First-principles data

Within DFT (r2SCAN), a (100)-oriented surface of ZrCu2Zn in Fm-3m (terminated by half a layer of Cu, with ZrZn beneath) is found to have a mean of the two principal surface stresses (tension positive) of 1.8 N/m.
The (111) surface of B2 LaMg in Pm-3m (ending in half a plane of Mg over La) was studied in DFT (r2SCAN), where its mean of the two principal surface stresses (tension positive) equals 0.7 N/m.
A (110)-oriented surface of In2AsP in I-42d (In2AsP-terminated, with In2AsP beneath) was studied in r2SCAN+rVV10, where its mean of the two principal surface stresses (tension positive) equals 0.5 N/m.
A (001)-oriented surface of CaLaMg in P4/nmm (Ca-terminated, with Mg beneath) was studied in DFT (r2SCAN), where its mean of the two principal surface stresses (tension positive) equals 0.9 N/m.
A (110)-oriented surface of Sc5Te4 in I4/m (Te-terminated, with Sc beneath) was studied in r2SCAN+rVV10, where its mean of the two principal surface stresses (tension positive) equals -0.3 N/m.
The (101) surface of ThNi2B2C in I4/mmm (ending in half a plane of Th over Ni) was studied in DFT (r2SCAN), where its mean of the two principal surface stresses (tension positive) equals 1.3 N/m.
The (210) surface of Ru4Al3B2 in P4/mmm (ending in half a plane of Al over Ru) was studied in DFT (r2SCAN), where its mean of the two principal surface stresses (tension positive) equals 1.9 N/m.
A (001)-oriented surface of 6H-perovskite Ba3LaIr2O9 (terminated by half a layer of BaO, with O beneath) was studied in DFT (r2SCAN), where its mean of the two principal surface stresses (tension positive) equals -1.6 N/m.